HSE06 gives the Si_2O≡Si• dangling bond with added NH2, near the Al2O3/Si(001) interface (depth 0.6 Å in the Si, lower (001) face against Al2O3, interface 2) (remark: one site in one model; the site was built around H, so may be tight; a lower structure may be missing; the passivant also bonds to other atoms; not checked against measurements) an Eb (positive if bound) relative to an isolated NH2 radical at fixed charge 0 of 4.35 eV, an E_bind (> 0 for bound) with respect to free NH2•, EF at VBM(Si) of 4.05 eV, an Eb relative to an isolated NH2 radical (positive if bound), EF at midgap of Si of 4.30 eV and an E_bind (gas-phase NH2 radical reference, >0 = bound), EF = E_CBM of Si of 3.73 eV.
HISS predicts that a Ga dangling bond (backed by three N) with added NH2 near the interface of SiO2 on the polar faces of GaN (0.7 Å into the GaN from interface 1, the Ga face, (0001), of GaN against SiO2) (remark: one site in one model; the site was built around H, so may be tight; a lower structure may be missing; its depth differs with its charge; not checked against measurements) has an Eb (positive if bound) relative to an isolated NH2 radical at fixed charge +1 of 1.57 eV.
HISS gives a Ga dangling bond (backed by three N) with added NH2 near the interface of Al2SiO5 on GaN(0001) (distance from interface 1 0.8 Å, within GaN, (0001) Ga-face in contact with Al2SiO5) (remark: one site in one model; the site was built around H, so may be tight; a lower structure may be missing; the passivant also bonds to other atoms; its depth differs with its charge; not checked against measurements) an Eb (positive if bound) relative to an isolated NH2 radical at fixed charge 0 of 2.86 eV, an energy to remove the bound NH2 as a free radical, with EF at mid-gap of GaN of 1.48 eV and an energy released on binding a free NH2 radical, EF at the CBM of GaN of 2.86 eV.